Within ωB97M-V//r²SCAN+rVV10, the reaction O-SbI2* + H2O → O-SbI(OH)* + HI (co-reactant's ligand exchange; following O-H* + SbI3 → O-SbI2* + HI; the grafted Sb is bonded to one O of the surface) on α-cristobalite SiO₂(101) with 4.9 single Si-OH groups per nm² (1.63 nm² surface cell) (remark: r2SCAN+rVV10 missed its lab check on barriers; a lower path may exist) is found to have a transition-state energy relative to the adsorbed state of 1.27 eV, a ΔETS with reactants at infinite separation as reference of 0.60 eV, an activation energy of the reverse reaction starting from the adsorbed products of 0.24 eV and an overall reaction barrier, maximum energy rise from any state to a subsequent state, including product desorption of 1.29 eV.
the reaction NiCp(NO)* → Ni(cyclo[CCHCHCHCH])(NO)* + H* on Ni-terminated δ-Ni2Si(100) (axes b < a < c) precovered with 3.8 Cl per nm² (surface cell area 1.05 nm²) was studied in harmonic transition-state theory on r²SCAN+rVV10//rev-vdW-DF2 (remark: the same calculation in rev-vdW-DF2 missed its lab check on clean surfaces' barriers; the layer rearranges into a higher form than its reference, and a lower one may exist; an adsorbate's ring lies on the surface, and has nearly left its metal; no saddle was found on the path; may be too fast, as any rise to the separated fragments isn't counted), where its log₁₀ of the forward rate constant kf (s⁻¹) at 200 °C equals -0.9, its log₁₀ of the forward rate constant kf (s⁻¹) at 300 °C equals 1.6 and its log₁₀ of the forward rate constant kf (s⁻¹) at 400 °C equals 3.5.
Within BEEF-vdW on rev-vdW-DF2 geometries, an ordered monolayer of the phosphonic acid C2H7O3P (R-PO(OH)2 → RPO3H* + H*, R = ethyl, H* on a surface anion) on unpassivated (110) face of rutile-structured TiO₂ (remark: not checked against measurements; sensitive to the slab's thickness; a small difference, which magnifies errors; at one density or more, not every molecule is bonded to the surface; at one density or more, a proton has passed between the heads, so the equation gives their average form; at one density or more, protons moved, so the layer isn't quite the equation's product) is found to have a differential reaction energy per molecule from 3.49 to 5.23 molecules/nm² (negative = favorable) of -0.4 eV.
the reaction SiH₃(NH₂) + H₂O₂ → SiH₂(OH)(NH₂) + H₂O in aqueous solution (undissociated species, c = 1 mol/L, pure H2O as implicit solvent only) was studied in ωB97M-V/SMD//B3LYP-D4 (remark: checked against only a few measurements), where its Gibbs free energy of reaction at 25 °C equals -439.5 kJ mol⁻¹ and its electronic energy change of the reaction equals -455.3 kJ mol⁻¹.
The reaction O-H* + O-Ta(NMe2)4* → (O)2Ta(NMe2)3* + HNMe2 (later ligand exchange; following O-H* + Ta(NMe2)5 → O-Ta(NMe2)4* + HNMe2; the grafted Ta is bonded to one O of the surface) on OH/H-terminated Si(100)-(2×1) (one of each per dimer, all OH on the same side of the dimer row) (1.18 nm² supercell) was studied in HSE06-D3(BJ)//r²SCAN+rVV10 with a ωB97M-V cluster correction (remark: not checked against measurements; may be largely strain), where its E(separated products) − E(initial state) equals -0.12 eV, its surface reaction energy before desorption of the gaseous product equals -0.59 eV and its E_des of the gas-phase product equals 0.47 eV.
a vacuum-separated HfO₂ (001) slab containing 6 cation layers and constructed from the monoclinic structure (space group P21/c) (bare 2×1 supercell of 53 Å² with 1 Ti substituting for Hf, dopants in the surface cation layer) was studied in r²SCAN+rVV10 (remark: this method missed its lab check; includes a lasting rearrangement of the host), where its Ti seg. energy vs. mid-film position (favorable when negative) equals -0.856 eV per Ti.
the loss of one F atom from adsorbed MoOF₄ to the Mo(110) surface, leaving MoOF₃* and F*, at a CH₃ precoverage of 7.1 per nm² (surface cell area 1.12 nm²) was studied in harmonic transition-state theory on RPBE//rev-vdW-DF2 (remark: the barrier may be too high, as the path starts above the reactants' lowest state; the layer rearranges into a higher form than its reference, and a lower one may exist; any barrier to entering the layer is left out; may be too fast, as any rise to the separated fragments isn't counted), where its common logarithm of the reaction probability per surface collision from the gas phase at 300 °C, layer blocking not included equals -14.6.
A C atom (bonded to 2 H, N and C; C-N 1.48 Å, C-C 1.52 Å) of intact adsorbed Hf(NEtMe)4 on fluorinated monoclinic HfO2(-111), with 18.3 F per nm² (coverage 0.76 per nm²) was studied in r²SCAN ΔSCF on r²SCAN+rVV10 geometries (remark: its lab check passed, but had no case like this; the surface is metastable, as it has a lower form; a bond of the surface opens), where its C 1s core-level binding energy (CLBE, from the surface's pre-adsorption vacuum level, aligned to one measured peak) equals 292.42 eV.
Within r²SCAN ΔSCF on r²SCAN+rVV10 geometries, a C atom (bonded to 2 H, C and Ga; one of 3 alike) of intact adsorbed GaEt3 on β-Si3N4(0001) with 6.0 OH and 6.0 NH per nm² (coverage 0.67 per nm²) (remark: its lab check passed, but had no case like this; the surface is metastable, as it has a lower form) is found to have a C 1s core-level binding energy (CLBE, from the surface's pre-adsorption vacuum level, aligned to one measured peak) of 288.61 eV.
The band of the O-H stretch of hydrogen-bonded OH bonded to Hf and two La (one mode per cell) at the reacting site after the step O-HfCl3* + H2O → O-HfCl2(OH)* + HCl (earlier: HfCl4 binds at O-H and loses Cl as HCl) on hydroxylated h-La₂O₃(0001) (10.0 OH nm⁻²) (cell area 1.2 nm²) was studied in DFT-PBEsol (remark: not checked against measurements; one of several forms of this termination; the product may have lower forms), where its surface-normal component of the infrared intensity per cell equals 2.2 km/mol.
Within G0W0@ωB97X-D3(BJ)//ωB97X-D3(BJ), gaseous Si(vinyl)F (name: fluoro(vinyl)silicon) is found to have an ionisation energy of occupied level 1, counted from the highest, degenerate levels grouped of 9.3 eV, an ionisation energy of occupied level 2, counted from the highest, degenerate levels grouped of 11.1 eV, an ionisation energy of occupied level 3, counted from the highest, degenerate levels grouped of 13.1 eV, an ionisation energy of occupied level 4, counted from the highest, degenerate levels grouped of 14.5 eV, an ionisation energy of occupied level 5, counted from the highest, degenerate levels grouped of 15.5 eV and an ionisation energy of occupied level 6, counted from the highest, degenerate levels grouped of 15.7 eV.
The Au interstitial (Auᵢ) in ordered AlSb₀.₇₅As₀.₂₅ [#215] (ordered phase of the alloy) was studied in hybrid DFT (HSE06), where its shortest Au–Al separation, defect charge +1 equals 2.63 angstrom.
Within r²SCAN+rVV10 on r²SCAN geometries, an isolated Mo atom dissolved in low-density a-SiO₂ (net charge +2, Fermi energy at midgap, cell average over ground-state sites) (remark: not checked against measurements; the glass is a bond-switching model) is found to have an E_sol vs. bulk Mo of 5.15 eV and a solution energy relative to an isolated Mo atom of -0.84 eV.
An ordered monolayer of the thiol C11H25NS (R-SH → RS* + ½ H2, R = 11-aminoundecyl) on bare Pt(111) (3.75 molecules per nm², 1 per cell) was studied in optB88-vdW on rev-vdW-DF2 geometries (remark: not checked against measurements), where its per-molecule reaction energy ΔEr (from the uncoated surface and gaseous reactant, ΔEr < 0 favorable) equals -2.87 eV.
Within r²SCAN+rVV10, the reaction H(g) + SiH2Cl* → SiH2* + HCl(g) (abstraction by a radical) at a surface Si atom on otherwise H-covered 3C-SiC(001)-2×1 (a neighbouring Si bears H, 1.52 nm² cell) (remark: this method missed its lab check on barriers) is found to have a transition-state energy relative to the adsorbed state of 0.45 eV, a ΔETS with reactants at infinite separation as reference of 0.36 eV, an activation energy of the reverse reaction starting from the adsorbed products of 0.44 eV and an overall reaction barrier, maximum energy rise from any state to a subsequent state, including product desorption of 0.45 eV.
Al-site Ag (AgAl) in wurtzite AlN [#186] (μ_tot(q = +1) = 3 μB, μ_tot(q = 0) = 2 μB) was studied in DFT (r2SCAN) (remark: such values missed their lab check), where its emission linewidth at 0 K for electron capture by the +1 charge state equals 0.42 eV.
Randomly placed Ge atoms on W sites in W [Im-3m] (6.0 per 100 lattice sites) was studied in LDA on PBEsol geometries, where its density of states at the Fermi level equals 0.44 states/(eV atom).
Within r²SCAN+rVV10, a short-circuited TiN(111)/Hf₀.₅Zr₀.₅O₂(001)/TiN(111) capacitor with a polar Pca2_1 film and Ti-terminated electrodes (8 cation planes thick, ordered alloy, rock-salt TiN strained to fit the film, abrupt single-domain model, polarization counted from cubic fluorite, with Pt in place of the metal of the electrode's first plane at its top interface, polarized away from the top interface, at the interface that the polarization points toward) (remark: not checked against measurements; an electrode reconstructed; the film became distorted at an interface; the film reconstructed here) is found to have an O(film)–Ti(electrode) contacts per unit interface area of 22.7 per nm², a closest O(film)···Ti(electrode) contact of 2.08 angstrom, an average O(film)–Ti(electrode) bond length of 2.17 angstrom, a Hf(film)–Ti(electrode) contacts per unit interface area of 11.4 per nm², a closest Hf(film)···Ti(electrode) contact of 2.88 angstrom and an average Hf(film)–Ti(electrode) bond length of 3.22 angstrom.
Hf-site C (CHf) in CdI2-type HfS₂ was studied in r²SCAN+rVV10 with HSE06 band edges (remark: a further charge may be stable), where its lowest stable charge state q equals -2 e.
AlI₃* → AlI₂* + I* on Ir-precovered Al/Ir-terminated IrAl(110) (15.6 Ir/nm²) (surface cell area 1.02 nm²) was studied in rev-vdW-DF2 (remark: this method missed its lab check on clean surfaces' barriers; a bond is so stretched that an adsorbate may be little more than its pieces; an adsorbed state may be short-lived; it may split as it lands), where its activation energy from the adsorbed reactant equals 0.29 eV.
N,F-codoped polar orthorhombic HfO₂ (Pca2_1) with N on 3.12% and F on 3.12% of the anion sites (zero stress, Hf₃₂O₆₀N₂F₂ supercell, homogeneous switching with the polar and spacer layers exchanging roles) was studied in DFT-PBEsol (remark: the same calculation in r2SCAN+rVV10 missed its lab check; another path to the same state is lower; real films switch at far lower fields), where its Ec (intrinsic, max. path slope, forward) equals 17.0 MV/cm and its backward intrinsic coercive field (maximum-slope estimate from the switching path) equals 9.8 MV/cm.
Within PBEsol on r²SCAN geometries, Os migration by the vacancy mechanism in RuTi [Pm-3m] (on Ru's site, paired with a vacancy of Ru) (remark: not checked against measurements) is found to have a vacancy–solute binding energy, positive for attraction of 0.04 eV.
Within hybrid DFT (HSE06), O-site N complexed with Al-site Ga (NO–GaAl) in theta-Al₂O₃ (lowest-energy configuration for each charge state) (remark: not checked against measurements) is found to have a relaxation volume of the defect with charge 0 of 4.9 Å3.
the splitting of adsorbed Si₃H₈ into adsorbed SiH₃SiHSiH₃ and one hydrogen adatom on the silicon-terminated (210) face of HfSi (axis lengths b < c < a) was studied in r²SCAN+rVV10//rev-vdW-DF2 (remark: not checked against measurements; an adsorbate has partly split), where its reaction energy with each species adsorbed separately equals -0.09 eV.